First-principles data

O vacancy in the near-interface region of amorphous Al2O3 on (001)-oriented bixbyite In2O3, 7.3 Å into the bixbyite In2O3 from interface 1, at a site bonded to 4 In by r2SCAN (remark: one site in one model; one charge is only metastable; the same calculation in HSE06 missed its lab check) => ε(+1/0) relative to the valence band maximum of bixbyite In2O3 1.94 eV